Computed values

With rev-vdW-DF2, we obtain for CH₃ adsorbed on Mo(110) already carrying 5.3 Cl adatoms per square nanometre (supercell area of 1.12 nm²) (remark: the layer rearranges into a higher form than its reference, and a lower one may exist) a shortest bond from adsorbate C to surface Mo of 2.31 Å, a shortest bond from adsorbate H to surface Mo of 2.14 Å and a longest C-H bond length within the adsorbate of 1.14 Å. Calculations on HCO* on Si-terminated Mo₅Si₃(110) with rev-vdW-DF2 yield a shortest bond from adsorbate C to surface Mo of 2.15 Å, a shortest bond from adsorbate O to surface Si of 1.71 Å, a C-H bond length within the adsorbate of 1.10 Å and a C-O bond length within the adsorbate of 1.40 Å.